First-principles data

When an ordered alloy with Pt on 1 of 16 Ru sites in elemental ruthenium [P6$_3$/mmc] (Ru$_{15}$Pt (P-6m2), uncharged cell, stretched in the [0001] direction with all other strains free to relax) is calculated with r2SCAN, the lateral strain ε$_{lat}$ normal to the plane containing the load axis and [2-1-10] at 12.5% longitudinal tensile strain is -2.3 % and the lateral strain ε$_{lat}$ normal to the plane containing the load axis and [2-1-10] at 15% longitudinal tensile strain is -2.7 %.